Calculated properties

At the r2SCAN level, an O vacancy with added F near the interface of amorphous SiO2 on amorphous InGaZnO4 (0.1 Å into the amorphous SiO2 from interface 2) (remark: one site in one model; one charge is only metastable; the glass itself may hold the carrier; the same calculation in HSE06 missed its lab check) shows a +1/0 trap level above the valence band edge of amorphous InGaZnO4 of 2.36 eV and a +1/-1 trap level above the valence band edge of amorphous InGaZnO4 of 1.93 eV.
According to HSE06, In_Hf defect near the interface between amorphous HfO2 and the amorphous InGaZnO4 beneath it (site in the amorphous HfO2 film, 2.1 Å off interface 1, CN = 7 (O)) (remark: one site in one model; a metastable level; involves a charge at which the stack's own anions bond to each other; this method missed its lab check) has a +1/0 trap level above the valence band edge of amorphous InGaZnO4 of 1.99 eV, a separation between the amorphous InGaZnO4 conduction-band edge and the +1/0 trap level, EC − Et of 0.64 eV, a +1/0 trap level above the valence band edge of amorphous HfO2 of 1.67 eV and a separation between the amorphous HfO2 conduction-band edge and the +1/0 trap level, EC − Et of 3.89 eV.
At the HISS level, near-interface oxygen vacancy in a-Al2O3/a-InGaZnO4 (0.4 Å deep in a-Al2O3, measured from interface 2) (remark: one site in one model; a metastable level in HSE06; includes a wider rearrangement of the stack; the same calculation in HSE06 missed its lab check) shows a +1/0 trap level above the valence band edge of amorphous InGaZnO4 of 2.84 eV.